First-principles data

Within r2SCAN+rVV10, a single Ir adatom on Mo(110)-(2×1)-O with 0.5 ML of O in threefold hollow sites (remark: the adatom is metastable, as it's lower once it enters or rearranges the surface) is found to have a nearest Mo neighbor distance at the minimum-energy binding site of 2.35 Å, an adsorption height at the most stable site, measured from the clean surface's topmost atom of 0.65 Å, a Bader charge in the most favourable adsorption site of -0.57 e and an absolute Hirshfeld spin moment of the adatom at its most stable site of 0.00 Bohr magnetons.